Simulation summary

## K3Co2F7 [No. 5]
r²SCAN+U shifted to the HSE06 gap results
n_∞: 1.47
high-frequency dielectric constant: 2.17
n(589 nm): 1.48
double refraction at long wavelengths: 0.002
Δn at 589 nm: 0.002
reciprocal dispersive power: 78

## Ca3BiP [P4/mbm]
r²SCAN shifted to the HSE06 gap + spin-orbit coupling results
n_∞: 3.22
high-frequency dielectric constant: 10.4
n(589 nm): 4.02
double refraction at long wavelengths: 0.087
Δn at 589 nm: 0.152
direct-transition absorption onset at α = 1 × 10⁴ cm⁻¹: 0.92 eV

## C20H36Cl2CuN12O8 [No. 2]
r²SCAN+rVV10 shifted to the HSE06 gap results
n_∞: 1.66
high-frequency dielectric constant: 2.77
n(589 nm): 1.69
double refraction at long wavelengths: 0.217
Δn at 589 nm: 0.239
reciprocal dispersive power: 38

## CuCoS2 [No. 166]
r²SCAN shifted to the HSE06 gap results
n_∞: 3.15
high-frequency dielectric constant: 9.91
n(589 nm): 3.67
double refraction at long wavelengths: 0.003
Δn at 589 nm: 0.009
direct-transition absorption onset at α = 1 × 10⁴ cm⁻¹: 2.53 eV